First-principles data

Task: estimate the r2SCAN meta-GGA result for the point defect C_Zn in sphalerite zinc selenide (remark: the spin is unsure).
Answer: local moment on the C atom (charge -1, in its PAW sphere) 0.10 μB